CdZn<sub>2</sub>S<sub>2</sub>Se(11-20) [R3m, no. 160], film thickness 3.9 Å | DFT-r2SCAN | computed band gap 3.01 eV
TaNiPdAu [F222, no. 22] | DFT-PBEsol | bulk modulus 231 GPa
Zr<sub>2</sub>RhAu<sub>6</sub>(001) [C2/m, no. 12], film thickness 12.5 Å | DFT-r2SCAN | surface energy 1.56 J/m²
IrCo<sub>5</sub>Ni<sub>4</sub> [P3m1, no. 156] | PET-OMat-S (machine-learned potential) | elastic constant C44 74.59 GPa | Poisson's ratio (Hill average) 0.291
ZrTi<sub>6</sub>N<sub>7</sub> [I4/mmm, no. 139] | DFT (LDA) (remark: doubtful: it includes the strain energy of another functional's geometry) | formation energy -2.13 eV per atom
ScIn<sub>5</sub>N<sub>6</sub> [P31m, no. 157], As<sub>N</sub> (site 2 of 3), 1/18 substitution | DFT-PBEsol | substitution energy 1.50 eV
Nb<sub>3</sub>WAl<sub>2</sub>C<sub>2</sub> [P3m1, no. 156], Si<sub>C</sub> (next to 6 Nb), 1/8 substitution | DFT-HSE06 | density of states within about 0.4 eV of the Fermi level 0.301 states/eV per atom
Be<sub>2</sub>Hf [P6/mmm, no. 191], Ti<sub>Hf</sub>, 1/12 substitution | DFT-HSE06 | substitution energy 0.25 eV
alpha-Li<sub>2</sub>O, Ru<sub>Li</sub>, 1/32 substitution | DFT-r2SCAN (remark: doubtful: two programs disagree under PBEsol) | largest spin moment on one atom 2.163 μB
FeRu2B3 [R32] | rVV10 | formation energy -0.17 eV per atom
Ca<sub>3</sub>Ni<sub>6</sub>Cu<sub>2</sub>Al [C2/m, no. 12], V<sub>Ca</sub><sup>0</sup> (16-fold site), 36-atom cell, chemical potentials of the pure elements | DFT-PBEsol | formation energy 2.26 eV
Ti2FeIr2PdAl2 [P-4m2] | DFT (LDA) | density of states within about 0.4 eV of the Fermi level 0.560 states/eV per atom | spin polarisation near the Fermi level 25.39 % | largest spin moment on one atom 0.740 μB